Computed values

Crystal, Space group, Functional, Result
CaMg2N2, P-3m1, r²SCAN, ρ 2.96 g/cm^3; decomposition energy ΔE_d (compound minus competing phases) -48 meV per atom; cohesive energy (E_coh) 4.00 eV per atom
Ca3Zn3Sc2S9, "C2/c, No. 15", r²SCAN, ρ 3.19 g/cm^3; decomposition energy ΔE_d (compound minus competing phases) 132 meV per atom; cohesive energy (E_coh) 4.39 eV per atom
V3Tc4Mn, "Im-3m, No. 229", r2SCAN+rVV10, formation energy per atom -0.33 eV per atom
Al2C, "P21/m, No. 11", r²SCAN, computed electronic band gap 0.00 eV
ScC (scandium monocarbide), "Immm, No. 71", "the learned potential PET-MAD, at its own relaxed structure and not DFT's", volume after relaxation with a machine learning potential 13.01 Å3/atom; MLIP formation energy (MLIP-relaxed structures) -0.614 eV per atom; ΔE_MLIP vs. competing phases (all phases MLIP-relaxed) 25 meV per atom
SrHf2H6, "P4/nmm, No. 129", r²SCAN, formation energy per atom -0.52 eV per atom
NiSi2Se5F, "P1, No. 1", r2SCAN+rVV10, magnetic moment 0.01 μB per atom
Ti4Mn4N, "Pmna, No. 53", r²SCAN, average volume per atom 13.5 Å3/atom